First-principles data

We ran r2SCAN meta-GGA on a Ga atom (bonded to 5 O; 3.64 Å from the defect) at interstitial H (charge -1; as H on metal; nearest metals In at 1.7 Å, Ga at 2.4 Å, In at 2.6 Å, In at 3.1 Å and In at 3.2 Å) in amorphous form of InGaZnO₄ (remark: such values missed their lab check; a learned potential made the glass; usually not the lowest form at this charge) and found that its gallium-71 quadrupolar coupling C_Q is -21.7 MHz and its quadrupolar asymmetry parameter ηQ is 0.88.